We ran LAK on r²SCAN geometries on an In atom (bonded to 6 O; 3.02 Å from the defect) at an O vacancy holding two H (charge 0; as two H on metals; the missing O was bonded to 1 In and 2 Ga; nearest metals Ga at 1.9 Å, Ga at 2.0 Å, In at 2.5 Å, In at 3.1 Å and In at 3.3 Å) in amorphous indium gallium oxide with an atomic In:Ga ratio of 2:1 (remark: such values missed their lab check, which had only other elements; a learned potential made the glass; the sign means little, as η is near 1) and found that its quadrupole coupling C_Q of ¹¹⁵In is 213 MHz.

When an In atom (bonded to 5 O; 3.70 Å from the defect) at an O vacancy (charge +2; the missing O was bonded to 4 In; nearest metals In at 2.1 Å, In at 2.2 Å, In at 2.4 Å, In at 2.6 Å and In at 3.5 Å) in amorphous indium gallium oxide with an atomic In:Ga ratio of 3:1 is calculated with LAK on r²SCAN geometries (remark: such values missed their lab check, which had only other elements; a learned potential made the glass; the structure isn't a minimum in HSE06), the quadrupole coupling C_Q of ¹¹⁵In is 282 MHz.